Calculations on Sr2CdSb2 (Cmc2_1, no. 36) (+1% strain applied along the [001] axis) with hybrid DFT (HSE06) (remark: without LO-TO splitting) yield a maximum zone-center phonon frequency (no LO-TO splitting) of 150 1/cm.
Calculations on AuSbAs2 (I-42d, no. 122) with DFT-PBEsol (remark: without LO-TO splitting) yield a maximum zone-center phonon frequency (no LO-TO splitting) of 209 1/cm.
Calculations on CdSnSTe (Pmm2, no. 25) with DFT-PBEsol (remark: without LO-TO splitting) yield a maximum zone-center phonon frequency (no LO-TO splitting) of 232 1/cm.
With DFT-PBEsol, we obtain for ordered RbNaSe0.5Te0.5 (P4mm, no. 99) (same cell size and shape as K2Na2SeTe) (remark: without LO-TO splitting) a maximum zone-center phonon frequency (no LO-TO splitting) of 200 1/cm.
Calculations on Zr2MoAu (P4/mmm, no. 123) ([100], [001] shear strain component = +1.5%) with PET-MAD-S 1.6 (machine-learned potential) (remark: without LO-TO splitting) yield a maximum zone-center phonon frequency (no LO-TO splitting) of 221 1/cm.
Calculations on MgHgS2 (P3m1) (+2.25% uniaxial strain along [1-100], other dimensions held) with DFT-PBEsol (remark: without LO-TO splitting) yield a maximum zone-center phonon frequency (no LO-TO splitting) of 340 1/cm.
Calculations on Y2GeS (R-3m, no. 166) with DFT-PBEsol (remark: without LO-TO splitting) yield a maximum zone-center phonon frequency (no LO-TO splitting) of 256 1/cm.
Calculations on Ge2S3 (R-3, no. 148) (under uniaxial strain of +2% in the [0001] direction, other dimensions fixed) with r²SCAN+rVV10 (remark: without LO-TO splitting) yield a maximum zone-center phonon frequency (no LO-TO splitting) of 315 1/cm.
Calculations on Ba2V2O7 (C2/m, no. 12) with DFT-PBEsol (remark: without LO-TO splitting) yield a maximum zone-center phonon frequency (no LO-TO splitting) of 896 1/cm.
Calculations on Bi4SOSe2Cl4 (Cm, no. 8) (+1.5% strain applied along the [001] axis) with rVV10 (remark: without LO-TO splitting) yield a maximum zone-center phonon frequency (no LO-TO splitting) of 405 1/cm.
Calculations on WPd3 (I4/mmm, no. 139) (+2% strain applied along the [110] axis) with PET-OMAD-S (machine-learned potential) (remark: without LO-TO splitting) yield a maximum zone-center phonon frequency (no LO-TO splitting) of 220 1/cm.
Calculations on Hf3N (R-3c, no. 167) with DFT-PBEsol (remark: without LO-TO splitting) yield a maximum zone-center phonon frequency (no LO-TO splitting) of 538 1/cm.